compound & space group & method & remark & incompressibility [GPa] \\
\hline
Cu4Cd2Si2Te5S3 & P1 & SevenNet-l3i5+D3(BJ) (machine-learned potential) & - & 57 \\
InAlBSb$_3$ & Imm2 & PBEsol & - & 59 \\
Ag2CuSnTe4 & I-42m & r²SCAN & - & 47 \\
Mg$_3$RhCu$_2$In$_3$ & P$\bar{6}$2m & MACE-MPA-0 (machine-learned potential) & - & 61 \\
ScTiAs$_2$ & C2/m & PET-MAD-S 1.6 (machine-learned potential) & - & 93 \\
MgCd2Hg2Se5 & I-4m2 & MACE-MPA-0 (machine-learned potential) & - & 39 \\
RbScTe$_2$ & R$\bar{3}$m & PET-OMat-S (machine-learned potential) & - & 29 \\
Hf$_2$WAlGa$_2$ & C2/m & MACE-MPA-0 (machine-learned potential) & - & 169 \\
CdHg$_6$SeTe$_6$ & Imm2 & PBEsol & - & 43 \\
Li$_4$Hf$_3$TiRh$_4$Pb$_4$ & P$\bar{4}$3m & PBEsol & - & 131 \\
Mn$_6$Rh$_5$Pd & Cmmm & r²SCAN & - & 168 \\
Mn$_4$Ga$_4$Al$_3$In & Imm2 & PBEsol & - & 108 \\
Sc2FeCo3 & P63/mmc & PBEsol & - & 144 \\
Pd$_3$Te$_3$Se & Cm & r²SCAN & - & 74 \\
La4Te2SeS & P2/m & r²SCAN & - & 65 \\
AlIn$_3$Ga$_6$P$_{10}$ & P1 & MACE-MPA-0+D3(BJ) (machine-learned potential) & - & 82 \\
Ni12AgSn3 & P4/mmm & MACE-MPA-0 (machine-learned potential) & - & 167 \\
Cs$_3$KLi$_2$Sb$_2$ & Pm & PET-MAD-S 1.6 (machine-learned potential) & - & 13 \\
Zr$_4$AuGaN$_2$ & P$\bar{6}$m2 & PET-OMAD-S (machine-learned potential) & - & 148 \\
Cd3HgS3Se & Cm & PBEsol & - & 58 \\
CoNi$_5$Cu$_{10}$ & Cmmm & EAM (force field) & - & 129 \\
CsRbV2N4 & F-43m & MACE-MPA-0 (machine-learned potential) & - & 107 \\
Fe$_3$CoNi$_{12}$ & P4/mmm & MACE-MPA-0 (machine-learned potential) & - & 213 \\
BaCaZnNSb & P2$_1$/m & MACE-MPA-0 (machine-learned potential) & - & 41 \\
Ta$_4$Ga$_2$N & Pbam & PET-MAD-S 1.6 (machine-learned potential) & - & 184 \\
BaMg$_2$Ag$_2$Ga$_2$ & R$\bar{3}$m & PET-OMat-S (machine-learned potential) & - & 43 \\
Co$_7$Pt$_3$ & C2/m & MEAM (force field) & - & 218 \\
AgGa$_3$Al & P6$_3$mc & PET-MAD-S 1.6 (machine-learned potential) & - & 70 \\
RhCo$_4$Ga$_5$ & P4/mmm & r²SCAN & doubtful & 189 \\
Mg$_2$CdZnS$_4$ & Cm & PBEsol & - & 63 \\
Ga$_3$Al$_4$N$_3$As$_4$ & Imm2 & PBEsol & - & 102 \\
Y$_4$Ga$_3$Au & Cm & PET-OMAD-S (machine-learned potential) & - & 69 \\